Simulation summary

ordered W0.5Mo0.5AlN2 [P3m1, no. 156] was studied in PET-MAD-S 1.6 (machine-learned potential) (remark: without LO-TO splitting), where its highest-frequency Γ mode without LO–TO splitting equals 835 cm⁻¹.
Within rVV10, the point defect Se_Br in PtBr2I2 [C2/m, no. 12] (1 of 10 replaced) is found to have a calculated occupied-unoccupied gap of 0.000 eV.
the ordered Zr0.5Ti0.5Pd(1 1 0) surface [P4/mmm, no. 123] (8.7 Å thick) was studied in HSEsol, where its calculated Eg equals 0.00 eV.
Within PBEsol, the CrB-type GaLa(1 0 0) surface [Cmcm, no. 63] (8.9 Å thick) is found to have a mean density of states in a window of roughly ±0.2 eV centred on EF of 0.952 states/eV per atom.
the Ru3Cr(0001) surface [P63/mmc, no. 194] (10.6 Å thick) was studied in r2SCAN (remark: doubtful: the cells may be in different spin or electronic states, so their differences needn't come from the stated change), where its specific surface energy equals 2.16 J m⁻².
Within LDA, the chalcopyrite BeGeAs2(1 1 0) surface (11.4 Å thick) (remark: doubtful: it includes the strain energy of another functional's geometry) is found to have a specific surface energy of 1.11 J m⁻².
GaIn5TeSe5 [Cm, no. 8] was studied in HSE06+D3, where its calculated Eg^dir equals 1.167 eV.
The (100) surface of CaMg5Ga2 [Immm] (10.1 Å film) was studied in r2SCAN+SOC, where its work function equals 3.42 eV.
A vanadium atom occupying a Zn lattice site in ordered Cd0.5Zn0.5Te [P3m1, no. 156] (1 of 9 replaced) was studied in r2SCAN, where its total magnetic moment per cell equals 3 μB and its largest single-site spin moment (m_max) equals 2.707 μB.
The (010) surface of TaRuSi [P21/m] (3.7 Å film) was studied in PBEsol, where its work function equals 4.53 eV.
Within HSE12, the Ga2PtZr(0 0 1) surface [Pnma, no. 62] (19.7 Å thick) (remark: doubtful: it includes the strain energy of another functional's geometry) is found to have a specific surface energy of 2.09 J m⁻².
NpOSe [P4/nmm] was studied in MS-PBEl (remark: doubtful), where its mean density of states in a window of roughly ±0.4 eV centred on EF equals 1.233 states/eV per atom and its spin polarization near the Fermi level equals 99.08 %.